{"formula": "Ti2AlN", "sg": "P6_3/mmc", "case": "under uniaxial strain of -2% in the [1-100] direction", "xc": "PBEsol", "volume [Å³ per atom]": 12.7}